Cu (No. 225), neutral N at an interstitial site (N_{i}), 27-atom host supercell by RPBE => density of electronic states g(E) within roughly 0.4 eV on either side of the Fermi level 0.306 states/eV per atom
TiSe2 (titanium selenide), free-standing 2D crystal by GFN1-xTB (tight binding) => density of electronic states g(E) within roughly 0.4 eV on either side of the Fermi level 1.635 states/eV per atom
RhGe (rhodium germanide) (No. 186), (11-20) facet, 3.7 Å thin film by LDA => density of electronic states g(E) within roughly 0.4 eV on either side of the Fermi level 0.617 states/eV per atom
ordered W0.75Mo0.25Si2 (No. 10), neutral vacancy on the Si sublattice (VSi) (site 1 of 4), 24-atom host supercell by SCAN => density of electronic states g(E) within roughly 0.4 eV on either side of the Fermi level 0.357 states/eV per atom